Simulation summary

LDA predicts that rhombohedral GeSc$_{2}$Se$_{2}$Te$_{2}$ (space group R3m) has a density of electronic states g(E) within roughly 0.2 eV on either side of the Fermi level of 0.793 states/eV per atom.